Calculated properties

hexagonal KScS2 (P63/mmc); LDA; bulk modulus: 58 GPa
LiIn2F6 (P321); PBEsol; formation energy: -2.4 eV per atom
Rb2LaInO4 (P2/m); PBEsol; bulk modulus: 79 GPa
tetragonal CrNi2Rh (P4/mmm); r²SCAN (remark: doubtful); density of states within about 0.2 eV of the Fermi level: 1.130 states/eV per atom; mean Fermi velocity: 2.658 10⁵ m/s; spin polarisation near the Fermi level: 75.47 %; largest spin moment on one atom: 2.848 μB